Simulation summary

With r2SCAN, we obtain for polar Pca2₁ ZrO2 with cation-site fractions of 3.12% Ba and 6.25% Ta (fully relaxed, one Zr29Ta2BaO64 SQS, uniform shift-across (SA) switching path through Pbcm, O passing through the cation planes) (remark: the same calculation in r2SCAN+rVV10 missed its lab check; real films switch at far lower fields) an intrinsic coercive field from the maximum slope of the switching path, forward of 14.5 MV/cm and an intrinsic E_c from the steepest slope of the path (backward) of 15.3 MV/cm.

With HSE06, we obtain for substitutional boron on the silicon site in the vicinity of the polar-face 4H-SiC/SiO2 interface (1.5 Å into the amorphous SiO2 from interface 2, the C face, (000-1), of 4H-SiC against SiO2, at a site bonded to 1 C + 3 O) (remark: one site in one model; this method missed its lab check; includes rebonding) a vertical (0 → -1) level relative to the valence band maximum of 4H-SiC of 2.46 eV, an energy gained by relaxing the defect in charge state -1 from the geometry of charge state 0 of 1.34 eV and a 1D configuration coordinate offset ΔQ, charge states 0/-1 of 2.5 amu^½ Å.

Calculations on Al on Si's site next to N on O's site in Si2N2O in Cmc21 (charge 0, spin 1, about C1 symmetry, nucleus: N with 2 Si at 1.69 Å and 1 Al at 1.79 Å, 2.89 Å from the atom with the most spin, mean of 2 alike) with DD-PBE0 on HSE06 geometries yield an isotropic part of the nitrogen-14 hyperfine tensor of 3.33 MHz, a ¹⁴N anisotropic hyperfine constant b (A∥ = a + 2b) of 1.34 MHz and an integrated spin magnetization in the atom's Voronoi volume of 0.044 electrons.

Calculations on zirconium carbide (ZrC) in #225 (pure shear stress on the (111) plane in the [11-2] direction) with r2SCAN yield a G (small strain) of 174 GPa.

With r2SCAN+rVV10//rev-vdW-DF2, we obtain for the elementary step SiH2I2* → SiHI2* + H* on δ-phase Ni2Si(100) in the b < a < c axis setting (Ni termination) with Si pre-adsorbed at 13.4 per nm² (supercell area of 1.05 nm²) (remark: the same calculation in rev-vdW-DF2 missed its lab check on clean surfaces' barriers; the surface itself rearranges) an activation energy (E_a) relative to the adsorbed reactant state of 0.34 eV, an activation energy of the reverse reaction from the separately adsorbed products of 2.28 eV and a transition-state energy relative to the gas-phase reactant of -0.30 eV.

With HSE06 on r2SCAN geometries, we obtain for a Ga atom (bonded to 4 O at 1.84 to 1.88 Å) in a-InGaO (In:Ga = 2:1) (pristine, quenched model 7) (remark: such values missed their lab check; a learned potential made the glass) a ⁷¹Ga quadrupole coupling constant (C_Q) of 30.1 MHz.

With DD-r2SCAN, we obtain for the H-O pair (H_i–O_N) in β-silicon nitride (N site, CN = 3 (Si), d_avg = 1.73 Å, M = 1 μB (q = -1), 0 μB (q = -2), metastable at q = -2) (remark: one charge is never the lowest (negative U); the pair isn't bound at some charges) a mass-weighted lattice relaxation ΔQ between the -1 and -2 charge states of 2.62 amu^½ Å and a maximum ionic displacement between the -1 and -2 charge states of 0.28 Å.

Calculations on an N vacancy near the interface of SiO2 on the polar faces of Al0.25Ga0.75N (5.9 Å into the Al0.25Ga0.75N from interface 2, the N face, (000-1), of Al0.25Ga0.75N against SiO2, at a site bonded to 2 Al + 2 Ga, Fermi level at the VBM of Al0.25Ga0.75N, against N2 molecules) with HSE06 (remark: one site in one model; not converged with the cell's size; an unsure charge correction; not checked against measurements) yield a formation energy, charge state +3 of -0.52 eV and a formation energy, charge state +2 of 0.59 eV.

With optB88-vdW//rev-vdW-DF2, we obtain for the reaction Al(C2H5)2(dmap)* → Al(C2H5)2* + dmap* on Al-terminated θ-CuAl2(001) (dmap: 1-dimethylamino-2-propoxide) (remark: the same calculation in rev-vdW-DF2 missed its lab check; no saddle, and the path may rise further) an energy barrier of the proposed pathway from the adsorbed reactant of 0.64 eV and a top of the proposed energy profile, with the gas-phase reactant as the zero of energy of -1.29 eV.

Calculations on cluster of 5 Pd atoms on Rh(111) (lowest-lying isomer found, unreacted with the support) with RPBE (remark: the same calculation in r2SCAN+rVV10 missed its lab check) yield a cluster binding energy per atom vs. separated adatoms on the surface (positive = bound) of 0.27 eV, a per-atom atomisation energy of the adsorbed cluster into gas-phase atoms, leaving the clean slab of 2.95 eV and a fragmentation energy into adsorbed clusters of 3 and 2 atoms of 0.59 eV.

With r2SCAN, we obtain for interstitial Pd in tetragonal BaTiO3 in P4mm (remark: the perfect host is probably unstable at 0 K) a shortest Pd–O bond length, q = +4 of 1.93 Å, a shortest Pd–O bond length, q = +3 of 1.93 Å, a shortest Pd–O bond length, q = +2 of 2.01 Å and a shortest Pd–O bond length, q = +1 of 2.12 Å.

With RPBE-D3//r2SCAN+rVV10, we obtain for acetic acid adsorbed on Ge(100)-(2×1), with one SH and one H on each dimer, and every SH on the same side of the row (coverage 0.78 per nm², intact) (remark: not checked against measurements) an adsorption energy E_ads (negative = exothermic) of -0.52 eV.